Simulation summary

- cubic AgF6InRb2 (Fm-3m): B1WC (remark: without LO-TO splitting) highest-frequency Γ mode without LO–TO splitting 521 cm⁻¹
- rhombohedral Ba3Lu4O9 (R32), (0001) in-plane biaxial strain of +1%: r2SCAN (remark: without LO-TO splitting) highest-frequency Γ mode without LO–TO splitting 678 cm⁻¹
- trigonal Al5AsInSb5 (P3m1), (11-20) in-plane biaxial strain of +3%: PBEsol (remark: without LO-TO splitting) highest-frequency Γ mode without LO–TO splitting 333 cm⁻¹
- tetragonal AlMo4 (I4/m): PBEsol (remark: without LO-TO splitting) highest-frequency Γ mode without LO–TO splitting 324 cm⁻¹